First-principles data

ordered Mg0.25Cd0.25Hg0.5Se in P3m1, neutral Mg vacancy, 32-atom cell by sX-LDA (remark: doubtful: the moment doesn't fit the electron count, so bands are partly filled on this k-mesh) -> computed max. energy gap near EF 0.596 eV, computed energy separation between the highest filled and lowest empty states 0.000 eV, net spin magnetisation per cell 1 μ_B, largest local spin magnetic moment μ_spin 0.234 μ_B
D019 Ni3In, Pb atom occupying an In lattice site, 1 in 6 by r²SCAN -> mean density of states in a window of roughly ±0.4 eV centred on EF 0.860 states/eV per atom, spin polarization P close to the Fermi level -36.22 %, largest local spin magnetic moment μ_spin 0.273 μ_B
(11-20)-oriented MoZnInF6 surface in P312, 11.0 Å film by HSE06 -> computed energy gap 3.00 eV
TiZnIn2 in P4/mmm, Ga atom occupying a Zn lattice site, 1 in 8 by r²SCAN -> mean density of states in a window of roughly ±0.4 eV centred on EF 0.390 states/eV per atom